Calculated properties

## Ge3As4 (space group P-43m, No. 215), in the Sn3As4 lattice
DFT (r2SCAN) results
mean distance to the nearest neighbour: 2.588 Å
mean distance from the Ge site to its 4 nearest neighbours: 2.588 Å

## Hf2RuRh (space group P4/mmm)
DFT (PBEsol) results
lattice constant a: 3.228 Å
lattice constant c: 6.406 Å
density: 13.95 g/cm³
mean distance to the nearest neighbour: 2.786 Å

## corundum-type Ga2O3
hybrid DFT (HSE06) results
remark: doubtful: it includes the strain energy of another functional's geometry
energy relative to the C2/m structure: 28.32 meV/atom

## Mn6V3NbTa2 (space group Cmmm, No. 65)
AM05 results
density of states within about 0.4 eV of the Fermi level: 0.522 states/eV per atom

## Ag2ZnSnS4 (space group Pc), +1.5% biaxial strain in the (001) plane, other dimensions held
DFT (r2SCAN) results
calculated smallest direct gap: 1.046 eV

## Cs2AgIrCl6 (space group Fm-3m)
MACE-MPA-0 (machine-learned potential) results
lowest optical phonon at the zone centre (negative if imaginary): 38.87 cm⁻¹

## PdScAs (space group F-43m, No. 216)
DFT (PBEsol) results
bulk modulus: 121 GPa

## ordered Hf0.5Ti0.5GeO4 (space group Cmm2, No. 35)
hybrid DFT (HSE06) results
calculated band gap: 3.58 eV